First-principles data

CaCuGeH [P4/nmm] by r²SCAN → calculated density 4.694 g/cm^3, nearest-neighbor distance averaged over all atoms 2.365 angstrom, unit-cell parameter a 4.058 angstrom, c lattice constant 7.617 angstrom, average Cu-site bond length (4 nearest neighbors) 2.397 angstrom
La$_{2}$SeO [#123] by GGA-PBEsol → calculated density 6.823 g/cm^3, nearest-neighbor distance averaged over all atoms 2.830 angstrom, average distance from Se to its 6 nearest neighbors 2.831 angstrom, average distance from O to its 6 nearest neighbors 2.831 angstrom
half-Heusler LiCdP [#216] by GGA-PBEsol → calculated density 4.522 g/cm^3, nearest-neighbor distance averaged over all atoms 2.617 angstrom, unit-cell parameter a 6.044 angstrom, average P-site bond length (8 nearest neighbors) 2.617 angstrom; vs expt.: a = 6.087 Å (MgAgAs type)
ScAuO$_{2}$ [#166] by r²SCAN → calculated density 8.181 g/cm^3, nearest-neighbor distance averaged over all atoms 2.066 angstrom, unit-cell parameter a 3.245 angstrom, c lattice constant 18.29 angstrom, average Au-site bond length (2 nearest neighbors) 2.046 angstrom
CdYAl [P63/mmc] by r²SCAN → calculated density 5.524 g/cm^3, nearest-neighbor distance averaged over all atoms 2.882 angstrom, unit-cell parameter a 4.672 angstrom, c lattice constant 7.260 angstrom, average Cd-site bond length (3 nearest neighbors) 2.698 angstrom
W$_{3}$GeSi$_{2}$ [#123] by r²SCAN → calculated density 13.10 g/cm^3, nearest-neighbor distance averaged over all atoms 2.640 angstrom, unit-cell parameter a 3.066 angstrom, c lattice constant 9.177 angstrom, average distance from the W site to its first coordination shell 2.796 angstrom
WPt$_{2}$In [#123] by GGA-PBEsol → calculated density 17.61 g/cm^3, nearest-neighbor distance averaged over all atoms 2.768 angstrom, unit-cell parameter a 2.857 angstrom, c lattice constant 7.960 angstrom, average Pt-site bond length (12 nearest neighbors) 2.844 angstrom
RhAu$_{2}$Zn$_{3}$ [#123] by r²SCAN → calculated density 12.93 g/cm^3, nearest-neighbor distance averaged over all atoms 2.658 angstrom, unit-cell parameter a 3.032 angstrom, c lattice constant 9.680 angstrom, average Au-site bond length (14 nearest neighbors) 2.898 angstrom
TiVPd$_{2}$Si$_{4}$ [#123] by GGA-PBEsol → calculated density 6.545 g/cm^3, nearest-neighbor distance averaged over all atoms 2.577 angstrom, unit-cell parameter a 4.082 angstrom, c lattice constant 6.457 angstrom, average Pd-site bond length (12 nearest neighbors) 2.697 angstrom
TiSeTe [P63mc] by r2SCAN+D3(BJ) → calculated density 5.604 g/cm^3, nearest-neighbor distance averaged over all atoms 2.614 angstrom, unit-cell parameter a 3.646 angstrom, c lattice constant 13.10 angstrom, average Ti-site bond length (6 nearest neighbors) 2.656 angstrom; vs expt.: TiSeTe (CdI2 type, P-3m1): density = 5.79 g/cm³ (X-ray diffraction)
Na2SnTeO6 [R-3] by HSE → calculated density 5.606 g/cm^3, nearest-neighbor distance averaged over all atoms 2.001 angstrom, unit-cell parameter a 5.458 angstrom, c lattice constant 13.38 angstrom, average Sn-site bond length (6 nearest neighbors) 2.048 angstrom
In4As2NP [Cm] by r²SCAN → calculated density 5.627 g/cm^3, nearest-neighbor distance averaged over all atoms 2.392 angstrom, unit-cell parameter a 15.07 angstrom, unit-cell edge length b 4.087 angstrom, c lattice constant 7.069 angstrom, lattice angle β of the conventional cell 117.6 °
Au$_{5}$Cu [#164] by r²SCAN → calculated density 17.40 g/cm^3, nearest-neighbor distance averaged over all atoms 2.771 angstrom, unit-cell parameter a 2.895 angstrom, c lattice constant 13.79 angstrom, average Au-site bond length (12 nearest neighbors) 2.889 angstrom
SrAu$_{2}$Zn$_{2}$ [#139] by r²SCAN → calculated density 9.549 g/cm^3, nearest-neighbor distance averaged over all atoms 2.762 angstrom, unit-cell parameter a 4.245 angstrom, c lattice constant 11.82 angstrom, average Zn-site bond length (4 nearest neighbors) 2.623 angstrom
AlTaO4 [I41md] by HSE → calculated density 7.317 g/cm^3, nearest-neighbor distance averaged over all atoms 1.901 angstrom, unit-cell parameter a 6.466 angstrom, c lattice constant 5.904 angstrom, average distance from Ta to its 6 nearest neighbors 1.979 angstrom; vs expt.: AlTaO4 (alumotantite, Pbcn): density = 7.47 g/cm³
WPtRh [#129] by r²SCAN → calculated density 17.81 g/cm^3, nearest-neighbor distance averaged over all atoms 2.691 angstrom, unit-cell parameter a 2.729 angstrom, c lattice constant 12.07 angstrom, average Rh-site bond length (12 nearest neighbors) 2.735 angstrom
GeBiTe$_{3}$ [#148] by r2SCAN+D3(BJ) → calculated density 6.500 g/cm^3, nearest-neighbor distance averaged over all atoms 2.670 angstrom, unit-cell parameter a 7.362 angstrom, c lattice constant 21.69 angstrom, average Ge-site bond length (4 nearest neighbors) 2.546 angstrom
ordered Hf$_{0.5}$Ti$_{0.5}$Nb$_{4}$ [#65] by r²SCAN → calculated density 8.807 g/cm^3, nearest-neighbor distance averaged over all atoms 2.839 angstrom, unit-cell parameter a 4.703 angstrom, unit-cell edge length b 23.49 angstrom, c lattice constant 3.310 angstrom, average distance from Ti to its 8 nearest neighbors 2.888 angstrom
zincblende ZnS [#216], biaxial ε$_{∥}$ = +1.6%, (110) plane by r²SCAN → calculated density 4.051 g/cm^3, nearest-neighbor distance averaged over all atoms 2.343 angstrom, minimum first-shell coordination distance d$_{min}$ of S 2.343 angstrom, longest S bond length in the first coordination shell 2.357 angstrom, strain along the (110) plane normal -1.111 %; vs expt.: unstrained ZnS (β, F-43m): density = 4.09 g/cm³ (300 K)
LaHfBiO$_{6}$ [#149] by HSE → calculated density 7.626 g/cm^3, nearest-neighbor distance averaged over all atoms 2.132 angstrom, unit-cell parameter a 5.506 angstrom, c lattice constant 5.163 angstrom, average Hf-site bond length (6 nearest neighbors) 2.092 angstrom
LiCuIn$_{2}$Se$_{4}$ [#121] by HSE → calculated density 5.024 g/cm^3, nearest-neighbor distance averaged over all atoms 2.502 angstrom, unit-cell parameter a 5.869 angstrom, c lattice constant 11.82 angstrom, average distance from Se to its 4 nearest neighbors 2.549 angstrom
SrCaCdAsSb [#36] by HSE → calculated density 4.889 g/cm^3, nearest-neighbor distance averaged over all atoms 2.886 angstrom, unit-cell parameter a 4.522 angstrom, unit-cell edge length b 17.20 angstrom, c lattice constant 7.629 angstrom, average distance from Cd to its 4 nearest neighbors 2.831 angstrom
MgZn$_{2}$Al$_{3}$ [#65] by GGA-PBEsol → calculated density 3.992 g/cm^3, nearest-neighbor distance averaged over all atoms 2.802 angstrom, unit-cell parameter a 4.017 angstrom, unit-cell edge length b 11.97 angstrom, c lattice constant 4.084 angstrom, average Al-site bond length (12 nearest neighbors) 2.850 angstrom
SrO [Pm-3m] by r²SCAN → calculated density 5.759 g/cm^3, nearest-neighbor distance averaged over all atoms 2.687 angstrom, unit-cell parameter a 3.103 angstrom, smallest separation between any strontium atom and another atom 2.687 angstrom; vs expt.: SrO (cubic, Fm-3m): density = 4.99 g/cm³ (single crystal, 300 K)